1. ZrNbMoN3 (No. 164): optB86b-vdW energy of formation -1.2 eV per atom
2. ZrTe2Se (No. 11): rVV10 energy of formation -0.8 eV per atom